First-principles data

* monoclinic ZrNb3Cr2Mn6 in Cm, no. 8, (100) facet: r2SCAN surface energy 2.1 J/m²
* CaFe2Si2 in I4/mmm, (001) surface: r2SCAN surface energy 1.4 J/m²
* monoclinic LiLaY2TiO7 in P2_1, no. 4, (111) facet: r2SCAN surface energy 1.0 J/m²
* orthorhombic Hg2CdTe2S in Cmc2_1, no. 36, (100) facet: r2SCAN+rVV10 surface energy 0.2 J/m²
* cristobalite-type BAsO4 in I-4, (100) surface: r2SCAN+rVV10 surface energy 0.8 J/m²
* hexagonal Zr3N in P6_322, no. 182, (10-10) facet: r2SCAN surface energy 2.0 J/m²
* orthorhombic NiSO4 in Cmcm, no. 63, (221) facet: r2SCAN+U surface energy 0.8 J/m²
* rhombohedral GaBS3 in R-3c, no. 167, (0001) facet: r2SCAN surface energy 0.1 J/m²
* hexagonal AlVN2 in P6_3/mmc, no. 194, (10-13) facet: r2SCAN surface energy 2.8 J/m²
* cubic MnFe5 in F-43m, no. 216, (110) facet: r2SCAN surface energy 2.0 J/m²
* cubic Zr3Ir4Zn in Im-3m, no. 229, (110) facet: r2SCAN surface energy 1.4 J/m²
* VRh in P4/mmm, (112) surface: r2SCAN (remark: perhaps lowered by a distortion) surface energy 2.5 J/m²
* orthorhombic HfFe4Si2 in Pnnm, no. 58, (121) facet: r2SCAN surface energy 2.3 J/m²
* monoclinic LaTh2Sb3Te in Cc, no. 9, (111) facet: r2SCAN+rVV10 surface energy 1.0 J/m²
* D019 WCo3, (10-11) facet: r2SCAN surface energy 3.1 J/m²
* Ca7Ni13 in P-6m2, (10-10) surface: r2SCAN surface energy 1.1 J/m²
* rhombohedral Mg9Nb7O24 in R3, no. 146, (11-23) facet: r2SCAN surface energy 1.4 J/m²
* monoclinic MnAl3N4 in Pm, no. 6, (100) facet: r2SCAN surface energy 1.8 J/m²
* monoclinic NiTi6N7 in P2_1/m, no. 11, (001) facet: r2SCAN surface energy 1.2 J/m²
* cubic V6InGa in Pm-3, no. 200, (201) facet: r2SCAN surface energy 2.1 J/m²
* monoclinic SnGe7P16 in Pm, no. 6, (100) facet: r2SCAN surface energy 0.0 J/m²
* cubic LaAlO3, (210) facet: r2SCAN surface energy 1.7 J/m²
* monoclinic CuV8O20 in C2, no. 5, (001) facet: r2SCAN surface energy 0.0 J/m²
* rhombohedral Sc6SbO12 in R-3, no. 148, (21-34) facet: r2SCAN surface energy 1.0 J/m²